Simulation summary

Formula  Symmetry  Method  Result
BaNiIrO6  P312  r2SCAN+U  mean onsite force constant of the barium atoms 82 N/m; mean onsite force constant of the nickel atoms 516 N/m; mean onsite force constant of the iridium atoms 700 N/m; mean onsite force constant of the oxygen atoms 223 N/m
CaIn  Pm-3m  r²SCAN  first moment of the normalized calcium partial phonon density of states 154 cm-1; first moment of the normalized indium partial phonon density of states 74 cm-1
Nb5Ge3  I4/mcm  r²SCAN  mean linear expansion coefficient α at 1000 K 8.4 ppm/°C; mean linear expansion coefficient α at 1300 K 8.4 ppm/°C
CsZn2(BO3)Cl2  R32  r²SCAN  11 component of the elastic stiffness tensor in Voigt notation 90.2 GPa; 12 component of the elastic stiffness tensor in Voigt notation 38.5 GPa; 13 component of the elastic stiffness tensor in Voigt notation 22.8 GPa; 33 component of the elastic stiffness tensor in Voigt notation 32.8 GPa; 44 component of the elastic stiffness tensor in Voigt notation 6.9 GPa; 14 component of the elastic stiffness tensor in Voigt notation 4.2 GPa